With RPBE//r²SCAN+rVV10, we obtain for the reaction O-H* + O-Mg(C5H5)* → (O)2Mg* + CpH (later ligand exchange; following O-H* + MgCp2 → O-Mg(C5H5)* + CpH; the grafted Mg is bonded to one O and one OH of the surface) on amorphous SiO2 surface bearing 4.1 OH groups per nm² (1.45 nm² slab cell) (remark: r2SCAN+rVV10 missed its lab check on barriers; one patch of a glass that a learned potential made) an activation energy of 0.63 eV, an Eb,rev referenced to the adsorbed products of 0.42 eV and a max(Ej − Ei) over all states i and later states j of the reaction path, including the desorbed state of 0.68 eV.
Calculations on the etch step (*N)SiF3 + HF(g) + NH3(g) → *NH + NH3(g) + SiF4(g) (HF breaking the last Si-N back bond, with NH3 as the proton's relay; once the site has reacted with 2 HF; the site also has a dative bond to *NH2) on amorphous Si3N4 with 4.3 NH2 and 4.3 NH per nm² (at the Si that starts bonded to F at 1.61, F at 1.61, F at 1.63, N at 1.73 and N at 2.15 Å, whose 1.73 Å bond breaks, 1.16 nm² cell) with r²SCAN+rVV10 (remark: this method missed its lab check on barriers; a higher saddle may lie on the way; its edge-sharing tetrahedra may be unusually reactive; one patch of a glass that a learned potential made; one site of one small amorphous model; the surface is metastable, as it has a lower form) yield an activation energy from the adsorbed state of 1.00 eV and a transition-state energy minus the sum of the isolated reactant energies of -0.39 eV.
Calculations on the reaction AsH3(g) + Cl* → AsH2* + HCl(g) (exchange with a surface group; the two bonds swap partners) at a surface Si atom on (111)-oriented Si surface capped with Cl atoms (periodic cell with a 1.15 nm² cross section) with HSE06-D3(BJ)//r²SCAN+rVV10 (remark: not checked against measurements) yield an activation energy from the adsorbed state of 2.32 eV, an energy of the activated complex with the isolated reactants taken as zero of 2.13 eV, a reverse activation barrier Ea,r with respect to the adsorbed products of 2.14 eV and an overall barrier Eb (biggest climb from any state to a downstream state, up to and including desorption) of 2.32 eV.
Calculations on the reaction H* + H* → H2(g) (recombinative desorption) at neighbouring atoms of two dimers in one row (Ge-H and Ge-H) on otherwise clean Ge(001)-2×1 with one C atom as the first atom's dimer partner (2.56 nm² slab cell) with RPBE//r²SCAN+rVV10 (remark: r2SCAN+rVV10 missed its lab check on barriers; a spin crossing wasn't calculated) yield an activation energy of 1.44 eV.
With rev-vdW-DF2//r²SCAN+rVV10, we obtain for the reaction H* + H* → H2(g) (recombinative desorption) at two neighbouring top atoms (Si-H and Ge-H) on Si(111) surface with H termination (1.15 nm² slab cell) (remark: r2SCAN+rVV10 missed its lab check on barriers) an activation energy of 1.88 eV, an Eb,rev referenced to the adsorbed products of -0.04 eV and a max(Ej − Ei) over all states i and later states j of the reaction path, including the desorbed state of 1.97 eV.
With rev-vdW-DF2//r²SCAN+rVV10, we obtain for the reaction MoOF5* + H2 → MoHOF4* + HF on amorphous Al2O3 with 7.2 OH per nm², carrying the product of MoF6 → MoF5* + F* (with one of the surface's O pulled off it and onto the Mo in the product's settled form, so that the unit has no bond to the surface) (1.11 nm² cell) (remark: not checked against measurements; one patch of a glass that a learned potential made; the precursor's own reaction is doubtful; the slab has a lower form) an activation barrier from the adsorbed state of 1.65 eV, a transition-state level, with the zero of energy at the separated reactants of 1.56 eV, an E(adsorbed products) − E(separated reactants) of 0.61 eV, a reaction energy between isolated reactants and isolated products of 1.16 eV and an energy of desorption of the volatile product of 0.55 eV.
With r²SCAN+rVV10, we obtain for the reaction SiHCl3(g) → SiCl3* + H* (dissociative adsorption) at two bonded surface atoms (bare Ge and bare Ge) on H-terminated Ge(110) except at the reaction site (1.36 nm² slab cell) (remark: this method missed its lab check on barriers) an activation energy from the adsorbed state of 0.86 eV, a ΔE‡ measured from the infinitely separated reactants of 0.47 eV, an activation energy of the reverse reaction of 2.07 eV and a ΔE‡_overall, largest rise from any state to a subsequent one of 0.86 eV.
Calculations on the reaction [C5H4N]* + Mo(PhEt)2 → [C5H4N]Mo(PhEt)* + PhEt (Mo(PhEt)2 = bis(ethylbenzene)molybdenum) at a full inhibitor layer of pyridine (bound by pyridine → C5H4N* + ½ H2; 4.7 per nm²), less one molecule per cell, on bare W(110) slab (lateral cell area: 1.48 nm²) with r²SCAN+rVV10 (remark: not checked against measurements; from a constrained structure, not a true saddle; the top may be a constrained point on the way into the layer) yield an activation barrier from the adsorbed state of 2.64 eV.
With rev-vdW-DF2//r²SCAN+rVV10, we obtain for the reaction Si2H6(g) → SiH3* + SiH3* (dissociative adsorption; SiH3 goes to the Si atom and SiH3 to the Ge atom) at the two atoms of one dimer (bare Si and bare Ge) on otherwise H-covered Si0.75Ge0.25(001)-2×1, strained to the lattice of Si (−1.0%) (2.36 nm² cell) (remark: r2SCAN+rVV10 missed its lab check on barriers; one random arrangement of the alloy) an activation energy from the adsorbed state of 0.73 eV, a ΔE‡ measured from the infinitely separated reactants of 0.30 eV, an activation energy of the reverse reaction of 2.43 eV and a ΔE‡_overall, largest rise from any state to a subsequent one of 0.73 eV.
With r²SCAN+rVV10, we obtain for the reaction [C6H6N]* + Hf(MeCp)2Me2 → Me* + [C6H6N]Hf(MeCp)2Me (Hf(MeCp)2Me2 = dimethylbis(methylcyclopentadienyl)hafnium) at a full inhibitor layer of aniline (bound by aniline + OH* → C6H6N* + H2O; 4.2 per nm²) on a-HfO2 with an OH site density of 6.7 sites/nm² (lateral cell area: 1.19 nm²) (remark: not checked against measurements; a higher saddle may lie on the way; crowded by its periodic images; from a constrained structure, not a true saddle; one patch of a glass that a learned potential made) an activation barrier from the adsorbed state of 2.29 eV.